Crystal; Symmetry; Theory; Bulk modulus [GPa]
monoclinic Ba2YFeO5; P21/c, monoclinic; r2SCAN+U; 79
monoclinic CuSbAs2; P21/c, monoclinic; r2SCAN; 65
cubic Fe2Pd; Fd-3m, cubic; r2SCAN; 173
tetragonal Ca2TiPt7P3; I-4m2, tetragonal; r2SCAN; 166
monoclinic BiNi2BP2O10; P21/m, monoclinic; r2SCAN+U; 121
Nb2SiC; P63/mmc; r2SCAN; 217
Pt3Sn2; Cmcm; r2SCAN; 158
orthorhombic PrRh2Pb; Pmma, orthorhombic; r2SCAN; 86
monoclinic K3Ag2; C2/c, monoclinic; r2SCAN; 11
monoclinic Al8Sb7N; C2, monoclinic; r2SCAN+rVV10; 66
orthorhombic HoBiSe3; Pnma, orthorhombic; r2SCAN+rVV10; 41
AgVI3; C2/m; r2SCAN+U+rVV10; 18